Simulation summary

According to transition-state theory on rev-vdW-DF2//r2SCAN+rVV10, butanethiol adsorbed on α-cristobalite SiO2(101) with a surface OCH3 density of 4.9 nm⁻² (surface cell area 1.63 nm², p = 10 Pa) (remark: not checked against measurements) has a log10 of the equilibrium fractional coverage by the intact molecule, ignoring reactions (250 °C) of -9.8.